Computed values

Q: What does TASK on r²SCAN+rVV10 geometries give for a shorted MIM capacitor with a wurtzite AlN(0001) dielectric and Ag(110) electrodes (single-domain film of 8 cation layers, abrupt interfaces, fcc-Ag coherently strained to the film) (remark: not checked against measurements; the electrode is strained by up to 7.0%; an electrode reconstructed)?
A: The normal component of the electric field within the film (negative if directed against the polarisation) is -9.2 MV/cm.

Q: What does r²SCAN on PBEsol geometries give for randomly distributed O interstitials in cubic Al (aluminum) [Fm-3m] (2.9 defects per 100 lattice sites)?
A: The density of states at the Fermi level is 0.36 states/(eV atom).

Task: estimate the HSE result for iridium replacing aluminum (IrAl) in monoclinic InAl7N8 [Cm] (ordered compound, not a random alloy, Wyckoff site 4b, 4 × N at d_avg = 1.90 Å).
Answer: PL band width W(300 K) for electron capture by the +1 state 0.59 eV

Task: estimate the HSE06-D3(BJ)//r²SCAN+rVV10 result for the etch step (*Si)Si(OH)3 + H2O2(g) → *Si(OH) + Si(OH)4(g) (H2O2 breaking the last Si-Si back bond; once the site has reacted with 2 H2O) on Si(111), with one H on each top Si atom (1.15 nm² cell) (remark: its k-points omit Γ, so the gap may be too wide).
Answer: calculated band gap of the thin slab before the reaction step, including surface states 1.93 eV, HOMO level of the slab before the etch step (E_vac = 0) -5.13 eV and slab LUMO energy vs. vacuum before the reaction step -3.20 eV

Task: estimate the rev-vdW-DF2 result for atomic O adsorbed on Ru(0001) precovered with 2.9 tmm per nm² (1.02 nm² cell, tmm: trimethylenemethane) (remark: this method missed its lab check on clean surfaces).
Answer: formation energy relative to H2O(g) and H2(g) -0.46 eV and E_ads − E_ads(clean surface), positive if weaker 0.17 eV

Task: estimate the LAK result for Cl on O's site in a stack of orthorhombic Hf0.5Zr0.5O2 between W(001) electrodes with 6.0 more O per nm² (1.5 Å from the outermost electrode layer at interface 1, site with 1 W + 2 Zr nearest neighbours, areal density 7.5×10¹³ cm⁻²) (remark: one site in one model; the defect moves or rebonds away from this site; only its sign was checked against measurements).
Answer: ΔSBH for electrons (positive = increase in effective work function) 0.00 eV

Task: estimate the ωB97M-V/C-PCM//B3LYP-D4 result for In-P cleavage by aqueous acetic acid in an In(OH)2(H2O)-PH2 cluster representing InP (3 additional explicit water molecules, 1 M etchant, alternative to the lowest pathway found, incoming group binds to the metal first) (remark: this method missed its lab check; the metal has fewer neighbors than in many solids, so may react far more easily than its film; the metal may hold too few waters; ωB97M-V's barriers on metals are below measured ones).
Answer: effective activation Gibbs energy at 25 °C (maximum rise above the lowest preceding minimum, reactants included) 115.8 kJ mol⁻¹

Q: What does transition-state theory on HSE06-D3(BJ)//r²SCAN+rVV10 give for WCl5 adsorbed on a full inhibitor layer of aniline (bound by aniline + OH* → C6H6N* + H2O; 4.5 per nm²) on amorphous Al2O3 with 7.2 OH per nm² (1.11 nm² cell, gas at 10 Pa) (remark: not checked against measurements; its electronic state is in doubt; one patch of a glass that a learned potential made; the slab has a lower form; with estimated vibrations)?
A: The log10 of the equilibrium site occupancy (fraction of sites) by the intact molecule at 400 °C, neglecting reactions is -10.0.

Q: What does rev-vdW-DF2 give for the CH2OH* fragmentation step giving CH2* + OH* on an Mo(321) slab?
A: The C-O bond length in the transition state (breaking bond) is 1.91 angstrom, the transition-state imaginary-mode wavenumber with immobile slab atoms, sign dropped is 416 cm-1, the total net Bader charge of the adsorbed species in the TS geometry is -0.65 e and the change in forward activation energy on including zero-point energy is -0.07 eV.

Task: estimate the ωB97M-V//ωB97X-D3(BJ) result for the gas-phase dissociative ionization e⁻ + Mo(CO)5(N2) → Mo(CO)5 + N2⁺ + 2 e⁻ (remark: not checked against measurements).
Answer: thermodynamic threshold (T = 0 K) 16.72 eV

Q: What does ωB97X-D3(BJ) give for gaseous NiH(acac)⁻ (doublet, anion of: (acetylacetonato)hydridonickel)?
A: The central atom–ligand distance d(Ni–H) is 1.608 angstrom, the shortest center-to-ligand Ni-O distance is 2.024 angstrom, the maximum Ni–O distance (central atom to ligand) is 2.036 angstrom, the smallest ∠(H–Ni–O) is 131 degrees, the max. bond angle H-Ni-O is 140 degrees and the bond angle ∠(O–Ni–O) is 89 degrees.

Task: estimate the scalar-relativistic r²SCAN result for a neutral Mg atom interacting with a neutral Ge atom in vacuum (in the lowest electronic state located).
Answer: energy difference ΔE between the second-lowest and lowest electronic configurations found at a separation of 0.7 Å 0.72 eV, energy difference ΔE between the second-lowest and lowest electronic configurations found at a separation of 0.8 Å 0.17 eV, energy difference ΔE between the second-lowest and lowest electronic configurations found at a separation of 0.9 Å 0.17 eV, energy difference ΔE between the second-lowest and lowest electronic configurations found at a separation of 1 Å 0.40 eV, energy difference ΔE between the second-lowest and lowest electronic configurations found at a separation of 1.1 Å 0.58 eV and energy difference ΔE between the second-lowest and lowest electronic configurations found at a separation of 1.2 Å 0.70 eV